First-principles data

[PET-OMat-S (machine-learned potential)] TiZrVC2 (R3m, No. 160): average volume per atom = 12.6 Å3/atom
[DFT-LDA] Y3LuNi4Sb4 (P-43m, No. 215) (remark: doubtful: the gap is so narrow that the bands may be inverted): electron effective mass = 0.72 m0
[DFT (r2SCAN)] Al, -0.5% (110) biaxial strain (remark: doubtful: the k-mesh, or the interpolation on it, may be too coarse): elastic strain energy = 0.271 meV per atom, mean in-plane normal stress in the tension-positive convention = -0.669 GPa
[DFT (r2SCAN)] Ge3C (P-4m2, No. 115): density of electronic states g(E) within roughly 0.2 eV on either side of the Fermi level = 0.058 states/eV per atom